Relaxed structures from a DFT study of these cases:
- a layer of atomic H on the Si/Ti-terminated C54-TiSi2(131) surface; axes a < b < c, 9.5 H atoms/nm²
- subsurface interstitial H under the Si/Ti-terminated C54-TiSi2(131) surface; axes a < b < c
- inward diffusion of H at the Si/Ti-terminated C54-TiSi2(131) surface; axes a < b < c
- outward diffusion of H at the Si/Ti-terminated C54-TiSi2(131) surface; axes a < b < c
- the transition state for diffusion of H into the Si/Ti-terminated C54-TiSi2(131) surface; axes a < b < c

They can include metastable forms, forms that only their symmetry keeps from distorting, and reference structures, such as a clean host or a free molecule. Many lattices were held, and may come from another functional. Learned potentials proposed many of the starting structures, and made any amorphous part.

A slab (7 H, 40 Si and 20 Ti atoms), relaxed in rev-vdW-DF2 with the first 18 atoms held:
67
Lattice="8.3057 0 0 -4.139 8.8658 0 0 0 23.3" pbc="T T F"
Si -1.577 3.965 5.5
Si 1.216 3.954 5.54
Ti 3.972 3.96 5.52
Ti -2.25 8.393 5.52
Si 0.507 8.398 5.5
Si 3.299 8.387 5.54
Si 0.493 1.588 6.075
Si 3.285 1.577 6.115
Ti 6.042 1.582 6.095
Ti -0.18 6.015 6.095
Si 2.576 6.021 6.075
Si 5.368 6.01 6.115
Ti -0.194 3.316 7.821
Si 2.562 3.321 7.801
Si 5.355 3.31 7.841
Si -0.868 7.743 7.841
Ti 1.889 7.749 7.821
Si 4.646 7.754 7.801
Si 4.605 0.955 8.327
Si -1.615 5.39 8.32
Ti 1.865 0.942 8.378
Si 7.432 0.925 8.386
Si 1.202 5.362 8.382
Ti 3.95 5.375 8.353
Ti 3.951 2.661 10.121
Si 6.721 2.669 10.096
Ti -2.282 7.102 10.114
Si 0.471 7.107 10.064
Si 3.274 7.096 10.124
Si 1.198 2.661 10.17
Si 2.563 4.73 10.647
Si 0.463 0.307 10.69
Si 3.243 0.286 10.682
Ti 6.001 0.29 10.671
Ti -0.202 4.739 10.684
Si 5.351 4.72 10.679
Ti 1.849 6.473 12.328
Si 2.57 2.016 12.373
Si 5.328 2.028 12.424
Si -0.899 6.467 12.413
Si 4.622 6.457 12.356
Ti -0.172 2.044 12.494
Si -1.621 4.116 12.921
Si 0.476 8.51 12.912
Si 1.197 4.117 13.023
Ti 3.929 4.099 13.005
Si 3.285 8.47 13.04
Ti -2.307 8.506 13.121
Si 6.593 1.416 14.507
Si 3.114 5.824 14.614
Ti 4.015 1.281 14.7
Ti -2.35 5.784 14.706
Si 1.319 1.475 14.788
Si 0.488 5.752 14.761
Ti -0.262 3.379 15.138
Si 4.422 7.77 15.144
Si 5.335 3.438 15.172
Si -0.809 7.728 15.178
Ti 1.791 7.929 15.203
Si 2.619 3.442 15.303
H 5.164 0.575 16.093
H 0.369 1.756 16.082
H 5.167 4.759 16.143
H 0.276 4.872 16.156
H -1.697 6.883 16.242
H 3.515 8.314 16.324
H 2.686 3.777 16.777

A slab (7 H, 40 Si and 20 Ti atoms), relaxed in rev-vdW-DF2 with the first 18 atoms held:
67
Lattice="8.3057 0 0 -4.139 8.8658 0 0 0 23.3" pbc="T T F"
Si -1.577 3.965 5.5
Si 1.216 3.954 5.54
Ti 3.972 3.96 5.52
Ti -2.25 8.393 5.52
Si 0.507 8.398 5.5
Si 3.299 8.387 5.54
Si 0.493 1.588 6.075
Si 3.285 1.577 6.115
Ti 6.042 1.582 6.095
Ti -0.18 6.015 6.095
Si 2.576 6.021 6.075
Si 5.368 6.01 6.115
Ti -0.194 3.316 7.821
Si 2.562 3.321 7.801
Si 5.355 3.31 7.841
Si -0.868 7.743 7.841
Ti 1.889 7.749 7.821
Si 4.646 7.754 7.801
Si 4.607 0.957 8.324
Si -1.615 5.391 8.318
Ti 1.869 0.939 8.371
Si 7.424 0.929 8.376
Si 1.205 5.359 8.382
Ti 3.946 5.375 8.372
Si 1.198 2.658 10.144
Ti 3.955 2.668 10.125
Si 6.713 2.664 10.08
Ti -2.278 7.096 10.122
Si 0.485 7.095 10.085
Si 3.264 7.096 10.131
Si 0.461 0.292 10.657
Si 3.261 0.284 10.697
Ti 5.998 0.296 10.684
Ti -0.204 4.724 10.685
Si 2.561 4.74 10.674
Si 5.344 4.719 10.685
Ti -0.208 2.019 12.394
Si 2.539 2.008 12.386
Ti 1.839 6.441 12.445
Si 4.618 6.442 12.386
Si -0.895 6.459 12.414
Si 5.344 2.006 12.459
Si -1.591 4.119 12.909
Si 0.45 8.534 12.906
Si 1.203 4.043 13.028
Ti 3.93 4.066 13.005
Ti -2.321 8.5 12.985
Si 3.267 8.484 12.991
Si 6.756 1.397 14.604
Si 1.149 1.321 14.715
Si 3.243 5.784 14.687
Ti -2.316 5.86 14.709
Si 0.356 5.865 14.748
Ti 4.024 1.359 14.788
Si 5.47 3.451 15.046
Ti -0.17 3.402 15.183
Si 2.441 3.393 15.228
Si -0.931 7.9 15.152
Ti 1.757 7.908 15.195
Si 4.369 7.863 15.222
H 5.132 0.565 16.131
H 5.415 4.662 16.15
H 1.114 6.395 16.156
H -1.828 7.021 16.223
H 3.377 2.559 16.266
H 1.333 3.768 16.362
H 3.398 8.059 16.482

A slab (7 H, 40 Si and 20 Ti atoms), relaxed in rev-vdW-DF2 with the first 18 atoms held:
67
Lattice="8.3057 0 0 -4.139 8.8658 0 0 0 23.3" pbc="T T F"
Si -1.577 3.965 5.5
Si 1.216 3.954 5.54
Ti 3.972 3.96 5.52
Ti -2.25 8.393 5.52
Si 0.507 8.398 5.5
Si 3.299 8.387 5.54
Si 0.493 1.588 6.075
Si 3.285 1.577 6.115
Ti 6.042 1.582 6.095
Ti -0.18 6.015 6.095
Si 2.576 6.021 6.075
Si 5.368 6.01 6.115
Ti -0.194 3.316 7.821
Si 2.562 3.321 7.801
Si 5.355 3.31 7.841
Si -0.868 7.743 7.841
Ti 1.889 7.749 7.821
Si 4.646 7.754 7.801
Si 4.607 0.958 8.323
Si -1.616 5.392 8.321
Ti 1.867 0.94 8.367
Si 7.429 0.927 8.382
Si 1.204 5.363 8.381
Ti 3.951 5.374 8.365
Si 1.191 2.656 10.143
Ti 3.954 2.662 10.129
Si 6.706 2.665 10.088
Ti -2.276 7.099 10.124
Si 0.475 7.103 10.075
Si 3.273 7.09 10.137
Si 0.471 0.3 10.675
Si 3.251 0.287 10.689
Ti 6.006 0.296 10.679
Ti -0.216 4.731 10.671
Si 2.559 4.725 10.666
Si 5.339 4.718 10.69
Ti -0.204 2.033 12.41
Si 2.549 1.994 12.403
Si 4.626 6.43 12.389
Si -0.877 6.463 12.412
Ti 1.851 6.478 12.355
Si 5.361 2.018 12.458
Si -1.595 4.128 12.917
Si 0.477 8.553 12.92
Si 1.226 4.066 13
Ti 3.928 4.066 13.037
Ti -2.301 8.491 13.032
Si 3.294 8.484 13.015
Si 0.509 5.879 14.546
Si 6.772 1.415 14.591
Si 3.122 5.803 14.664
Si 1.161 1.295 14.8
Ti 4.014 1.336 14.797
Ti -2.238 5.745 14.843
Si 2.366 3.357 15.155
Si 5.388 3.401 15.176
Ti -0.212 3.476 15.189
Si -0.841 7.818 15.185
Si 4.414 7.776 15.222
Ti 1.813 7.94 15.21
H -0.955 4.968 16.046
H 5.123 0.521 16.101
H 5.113 4.722 16.146
H 4.547 2.492 16.254
H -1.704 6.962 16.281
H 1.421 3.731 16.397
H 3.452 8.099 16.465

A slab (7 H, 40 Si and 20 Ti atoms), relaxed in rev-vdW-DF2 with the first 18 atoms held:
67
Lattice="8.3057 0 0 -4.139 8.8658 0 0 0 23.3" pbc="T T F"
Si -1.577 3.965 5.5
Si 1.216 3.954 5.54
Ti 3.972 3.96 5.52
Ti -2.25 8.393 5.52
Si 0.507 8.398 5.5
Si 3.299 8.387 5.54
Si 0.493 1.588 6.075
Si 3.285 1.577 6.115
Ti 6.042 1.582 6.095
Ti -0.18 6.015 6.095
Si 2.576 6.021 6.075
Si 5.368 6.01 6.115
Ti -0.194 3.316 7.821
Si 2.562 3.321 7.801
Si 5.355 3.31 7.841
Si -0.868 7.743 7.841
Ti 1.889 7.749 7.821
Si 4.646 7.754 7.801
Si 4.607 0.958 8.324
Si -1.615 5.392 8.323
Ti 1.867 0.941 8.372
Si 7.428 0.928 8.381
Si 1.206 5.361 8.383
Ti 3.948 5.374 8.363
Si 1.199 2.655 10.15
Ti 3.956 2.664 10.126
Si 6.712 2.666 10.084
Ti -2.274 7.103 10.122
Si 0.476 7.102 10.08
Si 3.27 7.09 10.138
Si 0.468 0.298 10.679
Si 3.247 0.292 10.696
Ti 6.001 0.293 10.665
Ti -0.21 4.73 10.67
Si 2.559 4.729 10.665
Si 5.337 4.724 10.678
Ti -0.198 2.035 12.411
Si 2.558 2.005 12.425
Si 5.353 2.019 12.437
Si 4.633 6.431 12.39
Si -0.876 6.455 12.442
Ti 1.872 6.459 12.39
Si -1.618 4.112 12.882
Si 0.485 8.542 12.909
Si 1.202 4.066 12.971
Ti 3.922 4.067 13.022
Si 3.294 8.489 13.008
Ti -2.315 8.51 13.067
Si 6.743 1.411 14.556
Si 0.503 5.854 14.568
Ti 4.029 1.276 14.803
Si 1.161 1.423 14.778
Si 3.169 5.74 14.764
Ti -2.249 5.762 14.754
Si 5.35 3.38 15.132
Ti -0.339 3.505 15.164
Si -0.85 7.792 15.165
Si 4.403 7.792 15.177
Ti 1.808 7.933 15.205
Si 2.277 3.533 15.539
H -1.073 4.985 16.026
H 5.073 0.463 16.144
H 4.698 2.401 16.218
H -1.727 6.962 16.252
H 3.472 8.164 16.424
H 0.916 3.867 16.454
H 2.97 3.395 16.872

A slab (7 H, 40 Si and 20 Ti atoms), relaxed in rev-vdW-DF2 with the first 18 atoms held:
67
Lattice="8.3057 0 0 -4.139 8.8658 0 0 0 23.3" pbc="T T F"
Si -1.577 3.965 5.5
Si 1.216 3.954 5.54
Ti 3.972 3.96 5.52
Ti -2.25 8.393 5.52
Si 0.507 8.398 5.5
Si 3.299 8.387 5.54
Si 0.493 1.588 6.075
Si 3.285 1.577 6.115
Ti 6.042 1.582 6.095
Ti -0.18 6.015 6.095
Si 2.576 6.021 6.075
Si 5.368 6.01 6.115
Ti -0.194 3.316 7.821
Si 2.562 3.321 7.801
Si 5.355 3.31 7.841
Si -0.868 7.743 7.841
Ti 1.889 7.749 7.821
Si 4.646 7.754 7.801
Si 4.605 0.958 8.321
Si -1.615 5.39 8.323
Ti 1.867 0.94 8.37
Si 7.429 0.928 8.383
Si 1.206 5.361 8.381
Ti 3.952 5.373 8.366
Si 1.189 2.662 10.144
Ti 3.946 2.669 10.111
Si 6.706 2.666 10.088
Ti -2.277 7.1 10.116
Si 0.479 7.098 10.082
Si 3.275 7.094 10.138
Si 0.472 0.302 10.683
Si 3.25 0.289 10.68
Ti 6.002 0.291 10.671
Ti -0.214 4.729 10.673
Si 2.554 4.732 10.672
Si 5.34 4.721 10.686
Ti -0.198 2.041 12.42
Si 2.56 2.023 12.363
Si 5.327 2.021 12.411
Si -0.868 6.449 12.449
Si 4.635 6.445 12.379
Ti 1.878 6.475 12.382
Si -1.612 4.101 12.927
Si 0.468 8.533 12.922
Si 1.215 4.084 13.036
Ti 3.936 4.084 13.041
Si 3.284 8.504 13.044
Ti -2.302 8.512 13.082
Si 6.58 1.5 14.506
Si 0.497 5.89 14.583
Si 1.273 1.427 14.705
Ti 3.972 1.409 14.729
Ti -2.229 5.808 14.727
Si 3.216 5.765 14.797
Si 4.463 7.77 15.112
Ti -0.231 3.422 15.195
Si 2.401 3.463 15.221
Ti 1.848 7.919 15.178
Si 5.379 3.478 15.283
Si -0.801 7.874 15.253
H 5.476 0.73 15.819
H -0.714 5.129 15.781
H 0.269 1.71 15.976
H 4.468 2.544 16.273
H -1.729 6.972 16.259
H 3.566 8.337 16.29
H 1.351 3.707 16.432

A slab (7 H, 40 Si and 20 Ti atoms), relaxed in rev-vdW-DF2 with the first 18 atoms held:
67
Lattice="8.3057 0 0 -4.139 8.8658 0 0 0 23.3" pbc="T T F"
Si -1.577 3.965 5.5
Si 1.216 3.954 5.54
Ti 3.972 3.96 5.52
Ti -2.25 8.393 5.52
Si 0.507 8.398 5.5
Si 3.299 8.387 5.54
Si 0.493 1.588 6.075
Si 3.285 1.577 6.115
Ti 6.042 1.582 6.095
Ti -0.18 6.015 6.095
Si 2.576 6.021 6.075
Si 5.368 6.01 6.115
Ti -0.194 3.316 7.821
Si 2.562 3.321 7.801
Si 5.355 3.31 7.841
Si -0.868 7.743 7.841
Ti 1.889 7.749 7.821
Si 4.646 7.754 7.801
Si 4.607 0.958 8.32
Si -1.613 5.39 8.325
Ti 1.863 0.943 8.363
Si 7.427 0.927 8.377
Si 1.206 5.361 8.385
Ti 3.954 5.372 8.381
Si 1.191 2.658 10.143
Ti 3.951 2.668 10.124
Si 6.709 2.663 10.085
Ti -2.268 7.097 10.125
Si 0.483 7.101 10.066
Si 3.271 7.09 10.147
Si 0.468 0.304 10.648
Si 3.257 0.292 10.68
Ti 6.009 0.3 10.668
Ti -0.219 4.726 10.687
Si 2.56 4.723 10.692
Si 5.347 4.711 10.694
Ti -0.2 2.005 12.428
Si 2.553 2.014 12.395
Si 4.672 6.435 12.385
Ti 1.84 6.469 12.364
Si 5.352 2.044 12.452
Si -0.866 6.454 12.451
Si -1.584 4.109 12.942
Ti -2.29 8.509 12.941
Si 0.469 8.56 12.864
Si 1.2 4.055 13.04
Si 3.276 8.477 12.973
Ti 3.901 4.085 13.173
Si 3.276 6.153 14.503
Si 6.742 1.398 14.601
Si 0.561 5.84 14.625
Ti 4.019 1.299 14.784
Ti -2.239 5.769 14.824
Si 0.992 1.087 14.87
H 3.178 4.52 14.955
Si -0.861 7.796 15.023
Si 2.239 3.045 15.243
Si 5.449 3.337 15.212
Ti -0.247 3.491 15.234
Ti 1.732 7.972 15.216
Si 4.404 7.804 15.729
H -1.151 4.914 16.123
H 4.949 0.436 16.171
H -1.619 6.951 16.18
H 4.526 2.485 16.254
H 1.51 3.696 16.478
H 3.125 8.072 16.665

A slab (7 H, 40 Si and 20 Ti atoms), relaxed in rev-vdW-DF2 with the first 18 atoms held:
67
Lattice="8.3057 0 0 -4.139 8.8658 0 0 0 23.3" pbc="T T F"
Si -1.577 3.965 5.5
Si 1.216 3.954 5.54
Ti 3.972 3.96 5.52
Ti -2.25 8.393 5.52
Si 0.507 8.398 5.5
Si 3.299 8.387 5.54
Si 0.493 1.588 6.075
Si 3.285 1.577 6.115
Ti 6.042 1.582 6.095
Ti -0.18 6.015 6.095
Si 2.576 6.021 6.075
Si 5.368 6.01 6.115
Ti -0.194 3.316 7.821
Si 2.562 3.321 7.801
Si 5.355 3.31 7.841
Si -0.868 7.743 7.841
Ti 1.889 7.749 7.821
Si 4.646 7.754 7.801
Si 4.608 0.957 8.325
Si -1.616 5.39 8.319
Ti 1.868 0.939 8.368
Si 7.428 0.928 8.383
Si 1.202 5.363 8.377
Ti 3.95 5.374 8.365
Si 1.194 2.656 10.143
Ti 3.952 2.662 10.13
Si 6.707 2.666 10.081
Ti -2.278 7.096 10.12
Si 0.479 7.101 10.081
Si 3.271 7.09 10.14
Si 0.469 0.294 10.674
Si 3.249 0.285 10.691
Ti 6.002 0.3 10.687
Ti -0.214 4.73 10.676
Si 2.56 4.728 10.655
Si 5.341 4.717 10.688
Ti -0.218 2.041 12.382
Si 2.543 1.996 12.401
Si 4.631 6.437 12.39
Si -0.87 6.458 12.424
Ti 1.867 6.46 12.374
Si 5.335 2.018 12.461
Si -1.611 4.132 12.919
Si 0.472 8.533 12.925
Si 1.202 4.064 12.974
Ti 3.904 4.076 13.008
Si 3.291 8.492 13.011
Ti -2.296 8.491 13.051
Si 6.747 1.416 14.577
Si 0.506 5.881 14.557
Si 1.103 1.348 14.684
Si 3.129 5.769 14.723
Ti 4.012 1.342 14.79
Ti -2.232 5.762 14.85
Si 5.394 3.42 15.099
Si 2.395 3.364 15.244
Ti -0.215 3.468 15.176
Si -0.839 7.829 15.218
Si 4.413 7.774 15.192
Ti 1.811 7.958 15.229
H -0.94 4.973 16.027
H 5.185 0.601 16.12
H 5.133 4.654 16.155
H 3.31 2.487 16.272
H -1.697 6.953 16.3
H 1.304 3.699 16.407
H 3.506 8.142 16.454

A slab (7 H, 40 Si and 20 Ti atoms), relaxed in rev-vdW-DF2 with the first 18 atoms held:
67
Lattice="8.3057 0 0 -4.139 8.8658 0 0 0 23.3" pbc="T T F"
Si -1.577 3.965 5.5
Si 1.216 3.954 5.54
Ti 3.972 3.96 5.52
Ti -2.25 8.393 5.52
Si 0.507 8.398 5.5
Si 3.299 8.387 5.54
Si 0.493 1.588 6.075
Si 3.285 1.577 6.115
Ti 6.042 1.582 6.095
Ti -0.18 6.015 6.095
Si 2.576 6.021 6.075
Si 5.368 6.01 6.115
Ti -0.194 3.316 7.821
Si 2.562 3.321 7.801
Si 5.355 3.31 7.841
Si -0.868 7.743 7.841
Ti 1.889 7.749 7.821
Si 4.646 7.754 7.801
Si 4.608 0.957 8.325
Si -1.616 5.389 8.324
Ti 1.864 0.94 8.363
Si 7.428 0.928 8.386
Si 1.201 5.363 8.38
Ti 3.95 5.375 8.368
Si 1.186 2.655 10.143
Ti 3.954 2.666 10.13
Si 6.707 2.669 10.085
Ti -2.272 7.097 10.123
Si 0.488 7.097 10.083
Si 3.277 7.085 10.147
Si 0.466 0.295 10.666
Si 3.249 0.29 10.67
Ti 6.009 0.299 10.671
Ti -0.218 4.724 10.677
Si 2.55 4.724 10.66
Si 5.341 4.723 10.694
Ti -0.206 2.021 12.41
Si 2.558 1.992 12.393
Si -0.869 6.446 12.427
Si 4.633 6.45 12.408
Ti 1.879 6.455 12.394
Si 5.341 2.025 12.454
Si -1.61 4.107 12.936
Si 0.471 8.537 12.869
Si 1.242 4.035 13.023
Ti 3.905 4.094 13.001
Ti -2.298 8.495 13.007
Si 3.278 8.495 12.982
Si 0.522 5.818 14.549
Si 6.686 1.412 14.587
Si 1.124 1.306 14.74
Ti 3.964 1.27 14.715
Si 3.218 5.865 14.721
Ti -2.234 5.653 14.853
Si -0.89 7.741 15.088
Si 5.239 3.368 15.203
Ti -0.248 3.459 15.189
Ti 1.711 7.941 15.192
Si 2.45 3.324 15.251
Si 4.306 7.998 15.56
H 5.025 0.506 16.123
H -1.033 4.882 16.099
H 5.08 4.641 16.21
H -1.577 6.839 16.228
H 1.383 3.731 16.384
H 2.942 8.257 16.508
H -3.288 7.883 16.882

A slab (7 H, 40 Si and 20 Ti atoms), relaxed in rev-vdW-DF2 with the first 18 atoms held:
67
Lattice="8.3057 0 0 -4.139 8.8658 0 0 0 23.3" pbc="T T F"
Si -1.577 3.965 5.5
Si 1.216 3.954 5.54
Ti 3.972 3.96 5.52
Ti -2.25 8.393 5.52
Si 0.507 8.398 5.5
Si 3.299 8.387 5.54
Si 0.493 1.588 6.075
Si 3.285 1.577 6.115
Ti 6.042 1.582 6.095
Ti -0.18 6.015 6.095
Si 2.576 6.021 6.075
Si 5.368 6.01 6.115
Ti -0.194 3.316 7.821
Si 2.562 3.321 7.801
Si 5.355 3.31 7.841
Si -0.868 7.743 7.841
Ti 1.889 7.749 7.821
Si 4.646 7.754 7.801
Si 4.607 0.957 8.324
Si -1.614 5.389 8.319
Ti 1.866 0.939 8.374
Si 7.429 0.927 8.387
Si 1.201 5.363 8.375
Ti 3.95 5.375 8.361
Si 1.186 2.659 10.148
Ti 3.953 2.665 10.122
Si 6.713 2.664 10.089
Ti -2.277 7.1 10.112
Si 0.483 7.095 10.082
Si 3.276 7.093 10.137
Si 2.547 4.73 10.64
Si 0.471 0.301 10.691
Si 3.252 0.284 10.674
Ti 6.004 0.293 10.686
Ti -0.213 4.729 10.677
Si 5.347 4.719 10.677
Ti -0.196 2.036 12.445
Si 2.565 2.01 12.358
Si 5.32 2.017 12.436
Si -0.867 6.453 12.433
Ti 1.875 6.453 12.38
Si 4.638 6.452 12.367
Si -1.618 4.111 12.925
Ti 3.918 4.094 12.932
Si 0.474 8.517 12.92
Si 1.233 4.058 13.018
Ti -2.301 8.505 13.1
Si 3.283 8.493 13.065
Si 6.569 1.46 14.566
Si 0.5 5.85 14.573
Ti 3.963 1.344 14.712
Si 1.321 1.49 14.668
Si 3.127 5.719 14.728
Ti -2.24 5.755 14.803
Si 5.229 3.461 15.144
Si 4.436 7.72 15.119
Ti -0.25 3.405 15.197
Si -0.802 7.814 15.239
Ti 1.825 7.914 15.198
Si 2.576 3.434 15.442
H 5.394 0.7 15.923
H -0.866 5.01 15.921
H 0.307 1.718 15.951
H 5.134 4.746 16.162
H -1.715 6.932 16.273
H 3.588 8.281 16.331
H 1.274 3.696 16.421

A slab (7 H, 40 Si and 20 Ti atoms), relaxed in rev-vdW-DF2 with the first 18 atoms held:
67
Lattice="8.3057 0 0 -4.139 8.8658 0 0 0 23.3" pbc="T T F"
Si -1.577 3.965 5.5
Si 1.216 3.954 5.54
Ti 3.972 3.96 5.52
Ti -2.25 8.393 5.52
Si 0.507 8.398 5.5
Si 3.299 8.387 5.54
Si 0.493 1.588 6.075
Si 3.285 1.577 6.115
Ti 6.042 1.582 6.095
Ti -0.18 6.015 6.095
Si 2.576 6.021 6.075
Si 5.368 6.01 6.115
Ti -0.194 3.316 7.821
Si 2.562 3.321 7.801
Si 5.355 3.31 7.841
Si -0.868 7.743 7.841
Ti 1.889 7.749 7.821
Si 4.646 7.754 7.801
Si 4.608 0.957 8.324
Si -1.614 5.389 8.32
Ti 1.867 0.939 8.367
Si 7.426 0.929 8.383
Si 1.202 5.362 8.379
Ti 3.95 5.375 8.364
Si 1.189 2.654 10.144
Ti 3.953 2.661 10.133
Si 6.706 2.668 10.08
Ti -2.275 7.096 10.122
Si 0.48 7.095 10.088
Si 3.272 7.088 10.14
Si 0.47 0.294 10.671
Si 3.251 0.281 10.684
Ti 6.004 0.298 10.68
Ti -0.212 4.726 10.691
Si 2.55 4.727 10.653
Si 5.346 4.716 10.684
Ti -0.226 2.043 12.377
Si 2.556 1.989 12.398
Si 5.338 2.021 12.435
Si -0.867 6.448 12.443
Si 4.625 6.442 12.37
Ti 1.869 6.455 12.393
Si -1.62 4.121 12.941
Si 0.485 8.547 12.921
Si 1.236 4.034 13.026
Ti 3.921 4.075 12.95
Ti -2.292 8.491 13.048
Si 3.296 8.501 13.013
Si 6.716 1.431 14.58
Si 0.54 5.833 14.579
Si 1.111 1.398 14.652
Si 3.165 5.724 14.71
Ti 3.967 1.268 14.811
Ti -2.24 5.723 14.851
Si 4.435 7.77 15.134
Si 5.245 3.402 15.193
Ti -0.252 3.471 15.207
Si -0.841 7.791 15.196
Ti 1.855 7.914 15.213
Si 2.477 3.334 15.34
H 3.027 0.259 16.142
H 5.252 0.557 16.088
H -1.017 4.937 16.08
H 5.073 4.717 16.174
H -1.681 6.892 16.284
H 1.338 3.659 16.447
H 3.541 8.136 16.41

A slab (7 H, 40 Si and 20 Ti atoms), relaxed in rev-vdW-DF2 with the first 18 atoms held:
67
Lattice="8.3057 0 0 -4.139 8.8658 0 0 0 23.3" pbc="T T F"
Si -1.577 3.965 5.5
Si 1.216 3.954 5.54
Ti 3.972 3.96 5.52
Ti -2.25 8.393 5.52
Si 0.507 8.398 5.5
Si 3.299 8.387 5.54
Si 0.493 1.588 6.075
Si 3.285 1.577 6.115
Ti 6.042 1.582 6.095
Ti -0.18 6.015 6.095
Si 2.576 6.021 6.075
Si 5.368 6.01 6.115
Ti -0.194 3.316 7.821
Si 2.562 3.321 7.801
Si 5.355 3.31 7.841
Si -0.868 7.743 7.841
Ti 1.889 7.749 7.821
Si 4.646 7.754 7.801
Si 4.61 0.957 8.323
Si -1.615 5.389 8.32
Ti 1.868 0.937 8.38
Si 7.428 0.928 8.387
Si 1.201 5.362 8.373
Ti 3.949 5.377 8.361
Si 1.19 2.657 10.15
Ti 3.96 2.661 10.131
Si 6.712 2.667 10.076
Ti -2.281 7.1 10.115
Si 0.488 7.091 10.084
Si 3.278 7.094 10.142
Si 2.554 4.733 10.63
Si 0.469 0.293 10.696
Si 3.263 0.272 10.671
Ti 6.003 0.296 10.692
Ti -0.213 4.731 10.683
Si 5.353 4.719 10.687
Ti -0.225 2.043 12.386
Si 2.596 1.993 12.355
Ti 1.873 6.446 12.394
Si -0.886 6.474 12.429
Si 4.622 6.458 12.369
Si 5.352 2.008 12.482
Si -1.637 4.122 12.914
Ti 3.923 4.084 12.92
Si 0.486 8.522 12.941
Si 1.204 4.053 12.966
Si 3.273 8.504 13.054
Ti -2.315 8.511 13.18
Si 1.306 1.744 14.514
Si 6.757 1.434 14.639
Si 0.478 5.866 14.557
Ti 4.014 1.319 14.766
Si 2.963 5.568 14.774
H 1.07 0.096 14.924
Ti -2.189 5.714 14.874
Si 5.264 3.432 15.112
Ti -0.295 3.515 15.213
Si 4.316 7.48 15.196
Ti 1.826 7.942 15.241
Si -0.791 7.798 15.268
Si 2.567 3.361 15.742
H 5.194 0.585 16.1
H 5.077 4.723 16.132
H -1.012 4.957 16.142
H -1.691 6.929 16.319
H 3.596 8.118 16.452
H 1.177 3.667 16.553

A slab (7 H, 40 Si and 20 Ti atoms), relaxed in rev-vdW-DF2 with the first 18 atoms held:
67
Lattice="8.3057 0 0 -4.139 8.8658 0 0 0 23.3" pbc="T T F"
Si -1.577 3.965 5.5
Si 1.216 3.954 5.54
Ti 3.972 3.96 5.52
Ti -2.25 8.393 5.52
Si 0.507 8.398 5.5
Si 3.299 8.387 5.54
Si 0.493 1.588 6.075
Si 3.285 1.577 6.115
Ti 6.042 1.582 6.095
Ti -0.18 6.015 6.095
Si 2.576 6.021 6.075
Si 5.368 6.01 6.115
Ti -0.194 3.316 7.821
Si 2.562 3.321 7.801
Si 5.355 3.31 7.841
Si -0.868 7.743 7.841
Ti 1.889 7.749 7.821
Si 4.646 7.754 7.801
Si 4.608 0.958 8.329
Si -1.614 5.388 8.317
Ti 1.867 0.938 8.376
Si 7.428 0.928 8.379
Si 1.199 5.363 8.377
Ti 3.95 5.372 8.365
Ti 3.958 2.664 10.134
Si 6.719 2.662 10.084
Ti -2.276 7.103 10.108
Si 0.473 7.099 10.09
Si 3.243 7.101 10.105
Si 1.195 2.654 10.157
Si 2.547 4.723 10.649
Si 0.463 0.302 10.68
Si 3.246 0.293 10.698
Ti 5.999 0.301 10.688
Ti -0.21 4.726 10.683
Si 5.368 4.706 10.692
Si 4.568 6.528 12.205
Ti -0.209 2.031 12.405
Si 2.561 2.004 12.439
Ti 1.864 6.443 12.402
Si -0.889 6.452 12.43
Si 5.334 2.017 12.469
Si -1.602 4.103 12.931
Ti 3.94 4.13 12.947
Si 0.473 8.527 12.931
Si 1.234 4.027 13.035
Ti -2.304 8.5 13.084
Si 3.287 8.494 13.072
H 4.556 5.637 13.782
Si 6.709 1.44 14.597
Si 0.456 5.865 14.563
Si 1.168 1.387 14.741
Ti 4.003 1.31 14.768
Si 2.937 5.642 14.865
Ti -2.188 5.712 14.884
Si 5.257 3.411 15.176
Ti -0.253 3.46 15.221
Si 4.392 7.703 15.189
Si -0.834 7.815 15.24
Ti 1.807 7.939 15.239
Si 2.484 3.311 15.527
H 5.179 0.576 16.115
H 5.018 4.746 16.129
H -1.037 4.889 16.148
H -1.691 6.947 16.322
H 1.227 3.606 16.53
H 3.538 8.157 16.451

A slab (7 H, 40 Si and 20 Ti atoms), relaxed in rev-vdW-DF2 with the first 18 atoms held:
67
Lattice="8.3057 0 0 -4.139 8.8658 0 0 0 23.3" pbc="T T F"
Si -1.577 3.965 5.5
Si 1.216 3.954 5.54
Ti 3.972 3.96 5.52
Ti -2.25 8.393 5.52
Si 0.507 8.398 5.5
Si 3.299 8.387 5.54
Si 0.493 1.588 6.075
Si 3.285 1.577 6.115
Ti 6.042 1.582 6.095
Ti -0.18 6.015 6.095
Si 2.576 6.021 6.075
Si 5.368 6.01 6.115
Ti -0.194 3.316 7.821
Si 2.562 3.321 7.801
Si 5.355 3.31 7.841
Si -0.868 7.743 7.841
Ti 1.889 7.749 7.821
Si 4.646 7.754 7.801
Si 4.609 0.956 8.33
Si -1.617 5.39 8.318
Ti 1.868 0.938 8.377
Si 7.43 0.927 8.384
Si 1.202 5.365 8.375
Ti 3.948 5.375 8.358
Ti 3.954 2.66 10.136
Si 6.706 2.657 10.087
Ti -2.273 7.099 10.126
Si 0.48 7.101 10.087
Si 3.273 7.09 10.139
Si 1.19 2.652 10.15
Ti -0.228 4.728 10.647
Si 2.556 4.733 10.621
Si 0.47 0.292 10.691
Si 3.246 0.291 10.707
Ti 6.007 0.291 10.69
Si 5.345 4.718 10.684
Ti -0.204 2.014 12.423
Si -0.869 6.439 12.422
Ti 1.88 6.435 12.4
Si 4.634 6.436 12.396
Si 2.551 1.997 12.471
Si 5.333 2.005 12.457
Si 1.181 4.074 12.834
Si -1.615 4.104 12.919
Ti 3.925 4.084 12.918
Si 0.478 8.523 12.927
Ti -2.297 8.481 13.042
Si 3.299 8.473 13.053
H 1.428 3.428 14.504
Si 6.706 1.428 14.584
Si 0.493 5.846 14.557
Ti 4.005 1.296 14.791
Si 3.115 5.642 14.792
Ti -2.243 5.728 14.837
Si 1.214 1.249 14.872
Si 5.274 3.414 15.114
Ti -0.207 3.445 15.2
Si 4.379 7.729 15.201
Si -0.846 7.786 15.19
Ti 1.798 7.927 15.244
Si 2.58 3.325 15.703
H 5.16 0.546 16.149
H 5.098 4.679 16.144
H -1.028 4.895 16.053
H -1.735 6.949 16.276
H 3.425 8.089 16.453
H 1.239 3.565 16.608
